Simulation summary

r²SCAN gives As4 Cd1 Si2 Zn1 (space group I-4) an energy above hull of 12 meV/atom, a cohesive energy of 3.15 eV/atom and a density of 4.88 g/cm³.